{"formula": "HfGeS4", "sg": "I41/a", "xc": "GGA-PBEsol", "bulk elastic modulus [GPa]": 102}
{"formula": "NbMoS₂Se₂", "sg": "P6̄m2", "xc": "rVV10", "elastic constant C33 [GPa]": 57.05, "elastic constant C44 [GPa]": 9.17, "ν (Hill average)": 0.279}
{"formula": "Rb4Li2BiSb", "sg": "Amm2", "xc": "GGA-PBEsol", "enthalpy of formation [eV/atom]": -0.44}
{"formula": "CuMg2GaS4", "sg": "I-4", "xc": "r2SCAN meta-GGA", "calculated density [g cm⁻³]": 3.128, "average nearest-neighbour interatomic distance [angstrom]": 2.334, "lattice constant a [angstrom]": 5.488, "c [angstrom]": 10.93, "average of the 4 shortest interatomic distances from the Mg site [angstrom]": 2.445}